DFT results

| compound | space group | system | theory | slip vector length [Å] |
|---|---|---|---|---|
| SiC | P6₃mc, no. 186 | 1/3[11̄00](0001) slip, 6H polytype, in the glide set, with 2×10²⁰ free holes per cm³ | r2SCAN | 1.777 |
| Cu | Fm3̄m, no. 225 | 1/2[110](001) slip | r2SCAN | 2.528 |